adsorbed SiH2I2 on bare Mo(110), coverage 0.89 per nm², reacted: split into Si (on Mo), 2 × H (on Mo) and 2 × I (on Mo), 2 Si-H and 2 I-Si bonds opened | vdW-DF2 | minimum Si-Mo distance between adsorbate Si and surface Mo 2.49 Å